First-principles data

Al-terminated CsCl-type NiAl(100) under a thin melt-quenched SiC layer, layer of 44 atoms per nm², mean of 2 samples, 131 Å² surface cell
functional: DFT-r2SCAN
remark: a learned potential made the layer
mean Al-C bond length between added atoms and substrate: 2.08 Å
mean Al-Si bond length between added atoms and substrate: 2.60 Å
mean Ni-Si bond length between added atoms and substrate: 2.56 Å

C adsorbed on the Al-terminated (110) surface of θ-CuAl2 (one atom per cell), cut with its top layer 1.35 Å above the next (Al) layer, termination variant 1, 163 Å² surface cell
functional: DFT-r2SCAN
mean Al-C bond length between added atoms and substrate: 2.03 Å
mean Cu-C bond length between added atoms and substrate: 2.26 Å